Task: estimate the r2SCAN+rVV10 result for MgNb2RuSe6 (P2/m).
Answer: density ρ 6.57 g cm⁻³, decomposition energy ΔE_d (compound minus competing phases) 79 meV atom⁻¹, E_coh 4.75 eV atom⁻¹ and density of states at the Fermi level 0.17 per eV per atom

Q: What does r2SCAN meta-GGA give for NaMoRe2O6 (P-1)?
A: The density ρ is 8.83 g cm⁻³, the decomposition energy ΔE_d (compound minus competing phases) is 66 meV atom⁻¹ and the E_coh is 5.66 eV atom⁻¹.

Task: estimate the r2SCAN+U result for the bismuth tungsten oxide BiWO4 (Pna21, #33).
Answer: density ρ 9.17 g cm⁻³ and decomposition energy ΔE_d (compound minus competing phases) 38 meV atom⁻¹

Task: estimate the r2SCAN meta-GGA result for the titanium aluminum oxide Ti3Al2O (P4132, #213).
Answer: density ρ 4.35 g cm⁻³, decomposition energy ΔE_d (compound minus competing phases) -48 meV atom⁻¹, E_coh 5.30 eV atom⁻¹ and density of states at the Fermi level 0.37 per eV per atom

Task: estimate the r2SCAN meta-GGA result for Hf3Mo2N3 (I4/mmm).
Answer: density ρ 12.50 g cm⁻³, E_coh 7.07 eV atom⁻¹ and density of states at the Fermi level 0.19 per eV per atom

Q: What does r2SCAN meta-GGA give for the lanthanum zinc oxide LaZnO2 (Pmm2, #25)?
A: The density ρ is 6.54 g cm⁻³, the decomposition energy ΔE_d (compound minus competing phases) is 91 meV atom⁻¹, the E_coh is 5.39 eV atom⁻¹ and the density of states at the Fermi level is 0.04 per eV per atom.

Task: estimate the r2SCAN meta-GGA result for the strontium iridium oxide SrIr2O5 (Pmma, #51).
Answer: density ρ 9.84 g cm⁻³, E_coh 5.24 eV atom⁻¹ and density of states at the Fermi level 0.32 per eV per atom

Task: estimate the r2SCAN meta-GGA result for TiSi2N4 (R-3, #148).
Answer: density ρ 3.31 g cm⁻³ and E_coh 6.06 eV atom⁻¹

Q: What does r2SCAN meta-GGA give for Ag5Ge (P4/mmm) (no spin)?
A: The density ρ is 9.67 g cm⁻³, the E_coh is 2.94 eV atom⁻¹ and the density of states at the Fermi level is 0.272 per eV per atom.

Task: estimate the r2SCAN meta-GGA result for Ge2MoN4 (Imma, #74).
Answer: density ρ 6.69 g cm⁻³, decomposition energy ΔE_d (compound minus competing phases) 237 meV atom⁻¹, E_coh 4.71 eV atom⁻¹ and density of states at the Fermi level 0.32 per eV per atom

Q: What does DFT (PBEsol) give for the tungsten manganese carbide W3MnC4 (P-6m2, #187)?
A: The density ρ is 13.99 g cm⁻³, the decomposition energy ΔE_d (compound minus competing phases) is 110 meV atom⁻¹ and the density of states at the Fermi level is 0.38 per eV per atom.

Task: estimate the r2SCAN meta-GGA result for the manganese scandium nitride MnScN2 (I41/amd, #141).
Answer: density ρ 5.15 g cm⁻³, decomposition energy ΔE_d (compound minus competing phases) 39 meV atom⁻¹, E_coh 5.55 eV atom⁻¹ and density of states at the Fermi level 0.17 per eV per atom